| compound | system | functional | IAO charge on Hf [e] | intrinsic atomic orbital charge on the hexafluoroacetylacetonate ligand [e] | net charge of the inner-sphere water molecule in the intrinsic atomic orbital basis [e] | IAO group charge averaged over the hydroxide ligands [e] | q_IAO(most positive H) [e] |
|---|---|---|---|---|---|---|---|
| aqueous [Hf(C5HF6O2)(OH)3(H2O)] | distorted octahedral, singlet, ligand bound by 2 carbonyl O; ligand, in any protonation state: hexafluoroacetylacetonate | ωB97M-V/SMD//B3LYP-D4 with no outer waters | 1.72 | -0.52 | 0.18 | -0.46 | 0.442 |